HSE06-D3(BJ)//r²SCAN+rVV10 with a ωB97M-V cluster correction run on amorphous SiO2 with a surface concentration of 1.4 free –OH sites/nm², etch step (*O)3Si(OH) + HF(g) + NH3(g) → (*O)2SiF(OH) + *OH + NH3(g) (HF breaking the Si-O back bond, with NH3 as the proton's relay), initial coordination shell of the reacting Si: 4 O at 1.62, 1.63, 1.65 and 1.66 Å, scissile bond 1.66 Å, supercell area 1.45 nm² (remark: r2SCAN+rVV10 missed its lab check on barriers; a higher saddle may lie on the way; one patch of a glass that a learned potential made; one site of one small amorphous model; other bonds change too; the saddle covers only a later part of the step; the saddle may be that of another motion; the surface is metastable, as it has a lower form) finished: overall barrier (largest rise from any state to a later one, desorption included) = 0.68 eV
r2SCAN meta-GGA run on MgZnO2 (Pmc21) with Ce on 3.12% of the Zn sites (6.6×10²⁰ cm⁻³), ordered alloy, periodic array of neutral dopants, at the undoped r2SCAN lattice, no spin-orbit coupling (remark: not checked against measurements; its carriers are neither clearly free nor bound) finished: magnetic moment per dopant = 1.01 μB, magnetic moment on Ce = 0.88 μB, magnetic moment on Ce's neighbors = -0.04 μB
rev-vdW-DF2 run on reaction Ir(C2H4)2(Cp)* → Ir(C2H4)(Cp)* + C2H4* on Ir(100) finished: Ir-C distance in the transition state (breaking bond) = 4.07 Å, magnitude of the transition state's imaginary frequency (rigid slab) = 100 cm-1, net Bader charge on the adsorbate in the transition state = 0.03 e, zero-point correction to the forward barrier = -0.09 eV
r2SCAN meta-GGA run on bixbyite In2O3 in Ia-3, Hf on In's site next to Zn on In's site, charge 0, on the In site with 6 O at 2.13 to 2.23 Å and the In site with 6 O at 2.18 Å (remark: such values missed their lab check) finished: initial-state O 1s binding-energy shift from the perfect crystal (mean over 2 atoms 1.4 Å from the defect's centre) = -0.18 eV, initial-state O 1s binding-energy shift from the perfect crystal (one atom 2.5 Å from the defect's centre) = -0.23 eV, initial-state O 1s binding-energy shift from the perfect crystal (one atom 2.8 Å from the defect's centre, the lower in value of 2 sorts there) = -0.26 eV, initial-state O 1s binding-energy shift from the perfect crystal (one atom 2.8 Å from the defect's centre, the higher in value of 2 sorts there) = 0.08 eV, initial-state O 1s binding-energy shift from the perfect crystal (one atom 2.9 Å from the defect's centre) = 0.02 eV, initial-state O 1s binding-energy shift from the perfect crystal (one atom 3.1 Å from the defect's centre) = 0.10 eV